Computed values

Q: What does the relaxation of a second structure type (r2SCAN) give for half-Heusler ScPdSb in F-43m?
A: The DFT-calculated bandgap E_g of the PbFCl-type polymorph is 0.00 eV.